First-principles data

ordered Hf0.5Zr0.5O2 (space group P-1), Li dopant on a Hf site, alloy with an ordered atomic arrangement
functional: hybrid DFT (HSE06)
highest stable charge: 1 e
lowest stable charge: -3 e